DFT results

splitting of CHC(C)O* into co-products CCO* and CH* on the (110) face of molybdenum by optB88-vdW//rev-vdW-DF2 (remark: the same calculation in rev-vdW-DF2 missed its lab check) -> E_a from the adsorbed reactant 0.52 eV
reaction Ru(cymene)* → Ru* + cymene* on Ru(0001), cymene: p-cymene by rev-vdW-DF2 (remark: this method missed its lab check; the saddle has no imaginary mode on a rigid slab) -> E_a from the adsorbed reactant 0.77 eV